{"compound": "amorphous InGaZnO_x (In/Ga/Zn molar ratio 5/1/3)", "system": "metal atom (of those within 4 Å) whose 1s level changes most at an O vacancy (charge +2)", "method": "LAK on r2SCAN geometries", "remark": "such values missed their lab check, which had only other elements; a learned potential made the glass; some sites aren't minima in HSE06; some sites include a lasting rearrangement of the glass", "unsigned ¹¹⁵In QCC (C_Q), avg. of 13 In sites [MHz]": 263, "lowest absolute value of C_Q(¹¹⁵In) across 13 sites occupied by indium [MHz]": 123, "largest ¹¹⁵In NMR quadrupolar coupling magnitude C_Q among 13 sites where the atom in question is indium [MHz]": 367, "variability (1 SD) in the magnitude of the ¹¹⁵In QCC (C_Q) across 13 In-occupied sites [MHz]": 68}
{"compound": "TiSi2", "space_group": "Fddd", "system": "Be diffusion via vacancies, Si-site substitutional–vacancy pair, vacancy also on the Si site, a shortest and c longest axis", "method": "RPBE on r2SCAN geometries", "remark": "not checked against measurements", "E_b(solute–vacancy), with E_b > 0 for attraction [eV]": 0.01}
{"compound": "amorphous Ga-Zn oxide (Ga:Zn = 5:1)", "system": "Zn atom (bonded to 4 O; 3.75 Å from the defect) at interstitial H (charge -1; as a hydroxyl; nearest metals Ga at 2.5 Å, Zn at 2.5 Å, Ga at 2.6 Å, Ga at 2.7 Å and Ga at 2.9 Å)", "method": "LAK on r2SCAN geometries", "remark": "such values missed their lab check; a learned potential made the glass; metals trap two of the electrons", "⁶⁷Zn NMR quadrupolar coupling parameter C_Q [MHz]": -22.2}
{"compound": "gaseous NbCl4(NHtBu)", "system": "name: (tert-butylamido)tetrachloroniobium", "method": "ωB97X-D3(BJ)", "maximum Cl-Nb-N angle [degrees]": 115}
{"compound": "amorphous InGaZnO_x (In/Ga/Zn molar ratio 5/1/6)", "system": "O atom (bonded to 3 In and 1 Zn at 1.99 to 2.20 Å), sample 6, generated by quenching, no defect introduced", "method": "HSE06 on r2SCAN geometries", "remark": "such values missed their lab check; a learned potential made the glass", "C_Q (e²qQ/h) of ¹⁷O [MHz]": 3.39}
{"compound": "the reaction Si3H8* → SiH3SiH2* + SiH3* on Ni/Si-terminated NiSi(111) precovered with 1.9 dmap per nm²", "system": "1.54 nm² cell, dmap: 1-dimethylamino-2-propoxide", "method": "RPBE//rev-vdW-DF2", "remark": "not checked against measurements; an adsorbed state may be short-lived; it may split as it lands; the layer has a lower arrangement that the search missed", "ΔE_rxn (species adsorbed separately) [eV]": -0.71}
{"compound": "low-cristobalite SiO2 (101) facet terminated by single silanols at 4.9/nm²", "system": "O atom (in C8H24N4O3Ta; bonded to H and O) of the adsorbed product of the step O-Ta(NMe2)4* + O3 → O-Ta(NMe2)3(NMeCH2-OOOH)* (earlier: Ta(NMe2)5 binds at O-H and loses NMe2 as HNMe2), surface coverage 0.61 nm⁻²", "method": "HSE06 ΔSCF on r2SCAN+rVV10 geometries", "remark": "not checked against measurements; the product may have lower forms; less sure, as electrons probably drifted into a level that the hole pulls down", "O 1s core-electron binding energy shift (ΔCEBE) relative to O bound to O in an isolated O3 molecule [eV]": -2.13}
{"compound": "amorphous In-Zn oxide (In:Zn = 1:1)", "system": "In atom (with a share of the trapped electrons; neighbours O at 2.13, 2.14, 2.15 and 2.45 Å; nearest metal Zn at 2.76 Å; 1.9 Å from the defect) at an O vacancy (charge 0; the missing O was bonded to 1 In and 2 Zn; nearest metals Zn at 1.4 Å, Zn at 1.7 Å, In at 1.9 Å, Zn at 3.4 Å and Zn at 3.5 Å)", "method": "HSE06 ΔSCF on r2SCAN geometries", "remark": "not checked against measurements; a learned potential made the glass", "In 3d core-level binding energy shift relative to the In average in the defect-free film [eV]": 0.07}
{"compound": "Nb2N", "space_group": "P-31m", "system": "Sc diffusion via vacancies, substitutional on the Nb site, paired with V_Nb", "method": "r2SCAN", "remark": "this method missed its lab check", "extrinsic diffusion activation energy (fixed vacancy concentration) [eV]": 3.20}
{"compound": "glassy InGaZnO4", "system": "In atom (bonded to 5 O; 2.80 Å from the defect) at an O vacancy with one H 2.7 Å away (charge -1; as H on metal; the missing O was bonded to 1 In and 2 Zn; the metals nearest to the vacant site are Zn at 1.2 Å, Zn at 1.8 Å, In at 2.3 Å, Ga at 2.9 Å and Ga at 2.9 Å)", "method": "r2SCAN", "remark": "not checked against measurements; a learned potential made the glass; metals trap two of the electrons, and in HSE06 such forms are almost never as stable as charge +1; without the cell's charged background, about 0.2 eV higher per unit of positive charge; with the core hole its sign may differ", "In 1s BE shift (initial state only) vs. mean In BE of the defect-free film [eV]": -0.11, "defect-induced initial-state shift in the In 1s binding energy of the same atom [eV]": -0.07}
{"compound": "Hf at the (10-12)[1-210] symmetric tilt grain boundary in hcp Ru", "system": "one solute atom per 0.69 nm²", "method": "r2SCAN", "remark": "only its sign was checked against measurements", "solute-induced change in the work of separation per solute atom in the Rice-Wang model, solute staying where cleavage leaves it (negative = embrittling) [eV]": -0.11, "ΔW_sep (solute at its as-cleaved surface site) [J/m2]": -0.03}
{"compound": "GaN", "system": "substitutional Fe impurity at the Ga site neighboring H at an interstitial site (Fe_{Ga}–H_{i}), overall spin moment 5 μB when the defect charge is +1, 4 μB when it is 0, metastable arrangement when it is +1", "method": "DD-r2SCAN", "remark": "the carrier changes its orbital on the way; one vibration describes it poorly; such barriers missed their lab check, and real ones can be far lower", "Marcus barrier for conduction-band electron capture by the +1 charge state [eV]": 0.43}